Simulation summary

[r2SCAN] wurtzite GaN (space group P63mc), Al on Ga's site next to O on N's site: lowest energy found relative to the nearest pair (charge +1, 3.23 Å apart) = 0.04 eV, lowest energy found relative to the nearest pair (charge +1, 3.73 Å apart) = 0.05 eV, lowest energy found relative to the nearest pair (charge +1, 3.74 Å apart) = 0.05 eV, lowest energy found relative to the nearest pair (charge +1, 4.54 Å apart) = 0.06 eV
[r2SCAN] bixbyite In2O3 (space group Ia-3), W on In's site next to Zn on In's site: lowest energy found relative to the nearest pair (charge +2, 5.08 Å apart) = 0.64 eV, lowest energy found relative to the nearest pair (charge +2, 5.13 Å apart) = 0.59 eV
[r2SCAN] monoclinic HfO2 (space group P21/c), Ba on Hf's site next to Mg on Hf's site: lowest energy found relative to the nearest pair (charge -4, 4.54 Å apart) = 0.20 eV
[r2SCAN] diamond (carbon), substitutional Be dopant paired with a substitutional O dopant (BeC–OC): lowest energy found relative to the nearest pair (charge 0, 2.52 Å apart) = 3.34 eV, lowest energy found relative to the nearest pair (charge 0, 2.95 Å apart) = 3.48 eV, lowest energy found relative to the nearest pair (charge 0, 3.56 Å apart) = 4.41 eV
[r2SCAN] monoclinic ZrO2 (space group P21/c), Ge on Zr's site next to La on Zr's site: lowest energy found relative to the nearest pair (charge -1, 4.56 Å apart) = 0.65 eV
[r2SCAN] diamond cubic silicon (space group Fd-3m), substitutional B dopant paired with the vacancy (BSi–VSi): lowest energy found relative to the nearest pair (charge -1, 3.85 Å apart) = 0.05 eV, lowest energy found relative to the nearest pair (charge -1, 4.52 Å apart) = 0.19 eV, lowest energy found relative to the nearest pair (charge -1, 5.45 Å apart) = 0.18 eV
[r2SCAN] IGZO (space group P2/m), Al-on-Ga substitution paired with a Si-on-Ga substitution (AlGa–SiGa), an ordered alloy: lowest energy found relative to the nearest pair (charge +1, 4.51 Å apart) = 0.10 eV, lowest energy found relative to the nearest pair (charge +1, 4.61 Å apart) = 0.08 eV
[r2SCAN] tetragonal rutile tin dioxide, Al-on-Sn substitution paired with a Zn-on-Sn substitution (AlSn–ZnSn): lowest energy found relative to the nearest pair (charge -3, 4.76 Å apart) = -0.25 eV